Computed values

When orthorhombic SrMoN₂ [Pna2₁, no. 33] is calculated with r2SCAN meta-GGA, the volumetric mass density is 5.18 g/cc, the E_hull (compound itself excluded from the hull) is 223 meV per atom and the cohesive energy of the solid is 4.98 eV/atom.
We ran r2SCAN+rVV10 on rock-salt silver bromide and found that its bulk modulus is 50 GPa. As measured, it has a bulk modulus of 40.5 GPa.